Computed values

## freestanding Hf0.5Zr0.5O2 membrane with (001) faces and 6 cation layers, derived from the tetragonal P42/nmc polymorph, Miller indices for a 3.6 × 3.6 × 5.2 Å cell, alternating Hf and Zr planes, 1 × (3 O → 2 N) per face per 26 Å² cell
LDA on r²SCAN+rVV10 geometries results
remark: not checked against measurements; the film left that phase as it relaxed, and what it became depends on the search; the bare film is only metastable
ΔE per 3 O → 2 N substitution (vs. bare film, NH3 in, H2O out, negative if favorable): 5.063 eV

## antipolar o-HfO2 (100) film (Pbca, freestanding, 6 cation layers thick), 10.0 × 5.2 × 5.0 Å cell setting, surface peroxide formed by adding 2 O per face per 26 Å² cell
PBEsol on r²SCAN+rVV10 geometries results
remark: not checked against measurements; the bare film is only metastable
energy to add oxygen from O2 to the adsorbate-free film as peroxide, per added atom (negative if downhill): 0.055 eV

## a free-standing (101) film of 4 cation layers cut from polar orthorhombic (Pca21) ZrO2, polar axis c, 1×2 cell, with 1 × (O²⁻ added on the positive face and O²⁻ taken off on the negative face) per 74 Å² cell
r²SCAN+rVV10 results
remark: not checked against measurements; the bare film is only metastable; it may have no barrier to the lower form; only metastable
total-energy difference from the pristine slab per charge pair introduced at the surfaces (negative = stabilizing): -0.506 eV
ionization energy shift with respect to the bare film (referenced to the bulk band edge, average of both faces): 0.53 eV